Computed values

crystal	space group	system	theory	remark	surface energy σ [J/m2]
Cs2PbSe2 (011)	P21/c	-	r2SCAN+rVV10	perhaps lowered by a distortion	0.2
Zr4Ge3Si5 (116)	I-4m2	-	r²SCAN	-	1.4
CuGa3O5	P-6m2	(21-30) surface	r2SCAN+U+rVV10	may be polar	1.4
ScZrTe4 (100)	P2/m	-	r²SCAN	-	0.1
Zr2NbGe2 (010)	Cmmm	-	r²SCAN	-	1.2
CaYNiGa3 (001)	I-4m2	NM calculation	r²SCAN	-	0.5
Ni4Pt2In2N (111)	P4/mmm	NM calculation	r²SCAN	-	1.5
Cr3Nb9S16 (001)	C2/m	-	r²SCAN	-	0.8
Ag2GaO3 (31-2)	C2/m	-	r²SCAN	-	0.5
Ba2Si3O8 (100)	P21/c	-	r²SCAN	-	0.8
Te2SO7	Pmn21	(010) surface	r2SCAN+D4	-	0.4
Pt2PdSi	Pnma	(110) surface	r²SCAN	-	1.6